* rhombohedral NaN$_3$, under an applied pressure of 7.5 GPa: DFT (r2SCAN) m$_e$* 1.32 mₑ